With DFT-r2SCAN, we obtain for the nitrogen–tungsten complex (N$_\text{O}$–W$_\text{Hf}$) in HZO in Pc (polar orthorhombic polymorph, (001) planes occupied alternately by hafnium and zirconium, defect of net charge +1 at the oxygen position 2.04 to 2.13 Å from 2 Hf and 2.17 Å from 1 Zr) (remark: such values missed their lab check) an O 1s binding energy shift from the defect-free crystal in the initial-state approximation, for one atom 3.1 Å from the defect centre (lower value of 2 site types at this distance) of 0.12 eV, an initial-state O 1s core-level shift (CLS, binding-energy scale) from pristine bulk for one atom in the shell 3.1 Å from the defect center, higher in value of the shell's 2 site classes of 0.18 eV, an initial-state O 1s core-level shift ΔE$_B$ with respect to the perfect crystal for the atom at 3.2 Å from the defect centre of 0.06 eV, an initial-state O 1s core-level shift ΔE$_B$ with respect to the perfect crystal for the atom at 3.4 Å from the defect centre of 0.22 eV, an O 1s binding energy shift from the defect-free crystal in the initial-state approximation, for one atom 3.5 Å from the defect centre (lower value of 2 site types at this distance) of 0.17 eV and an initial-state O 1s core-level shift (CLS, binding-energy scale) from pristine bulk for one atom in the shell 3.5 Å from the defect center, higher in value of the shell's 2 site classes of 0.23 eV.
With DFT-r2SCAN, we obtain for a boron interstitial (B$_\text{i}$) in α-quartz silica (charge state +1) (remark: such values missed their lab check) an initial-state O 1s core-level shift ΔE$_B$ with respect to the perfect crystal for the atom at 0.6 Å from the defect centre of 1.48 eV, an initial-state O 1s core-level shift ΔE$_B$ with respect to the perfect crystal for the atom at 1.8 Å from the defect centre of 1.24 eV, an initial-state O 1s core-level shift ΔE$_B$ with respect to the perfect crystal for the atom at 2.3 Å from the defect centre of 3.33 eV, an initial-state O 1s core-level shift ΔE$_B$ with respect to the perfect crystal for the atom at 2.9 Å from the defect centre of 0.67 eV, an initial-state chemical shift of the oxygen 1s binding energy with respect to the defect-free host, averaged over 2 atoms 3.0 Å from the defect centre (3rd of 3 environments at that distance in descending order of value) of 0.82 eV and an initial-state O 1s core-level binding energy shift relative to the pristine crystal for an atom 3.0 Å from the defect center (2nd highest value among 3 inequivalent site types at that distance) of 0.87 eV.